{"formula": "tetragonal InBN2", "sg": "I-42d, tetragonal", "xc": "r²SCAN", "remark": "doubtful", "hole conductivity effective mass (directional harmonic mean) [m₀]": 0.485}
{"formula": "hexagonal Ni6MgGe6(10-11) slab", "sg": "P6/mmm, hexagonal", "case": "film thickness 3.8 Å", "xc": "HISS", "density of states within about 0.2 eV of the Fermi energy [states/eV per atom]": 0.368}
{"formula": "NbS3-I", "sg": "P-1", "case": "Mo substituting for Nb (site 1 of 2), 1 in 8", "xc": "N12", "remark": "doubtful: it includes the strain energy of another functional's geometry", "substitution energy [eV]": 1.79}
{"formula": "rhombohedral Al2Ga3P3Sb2", "sg": "R3m, rhombohedral", "xc": "PET-OMAD-S (machine-learned potential)", "bulk modulus [GPa]": 65}